First-principles data

## CdN3 (P2_1/c, No. 14)
r2SCAN+D3(BJ) results
remark: doubtful
electron effective mass: 0.49 m_e

## Hg3Zn5S5Se3 (P3m1, No. 156), (0001) in-plane biaxial strain of +0.5%
SOGGA results
energy relative to the unstrained cell: 0.297 meV/atom
mean in-plane stress, positive in tension: 0.530 GPa

## TiWNiSi3 (Amm2)
DFT-r2SCAN results
density of states within about 0.2 eV of the Fermi level: 0.467 states/eV per atom

## AuInGeS4 (I-4)
TASK results
electron effective mass: 0.26 m_e